corundum-type titanium(III) oxide in R-3c, (11-23) facet by DFT-r2SCAN → surface energy per unit area 1.56 J m⁻²
Lu2FeAl3 in R-3m, (10-11) surface by DFT-r2SCAN → surface energy per unit area 1.58 J m⁻²